{"compound": "strontium cobalt silicide (SrCo4Si6)", "space_group": "I-42m, tetragonal", "method": "r²SCAN", "reflectance (450 nm) [%]": 51, "reflectance (550 nm) [%]": 49, "reflectance (633 nm) [%]": 48, "reflectance (650 nm) [%]": 48}
{"compound": "Na-Li-Ba-Sn compound NaLiBaSn", "space_group": "F-43m, cubic", "method": "r²SCAN", "reflectance (450 nm) [%]": 43, "reflectance (550 nm) [%]": 39, "reflectance (633 nm) [%]": 39, "reflectance (650 nm) [%]": 39}
{"compound": "A15 Ta3Au", "space_group": "Pm-3n, cubic", "method": "r²SCAN", "reflectance (450 nm) [%]": 58, "reflectance (550 nm) [%]": 63, "reflectance (633 nm) [%]": 61, "reflectance (650 nm) [%]": 61}
{"compound": "Sr2AuAl", "space_group": "P21/m", "method": "r²SCAN", "reflectance (450 nm) [%]": 49, "reflectance (550 nm) [%]": 51, "reflectance (633 nm) [%]": 57, "reflectance (650 nm) [%]": 59}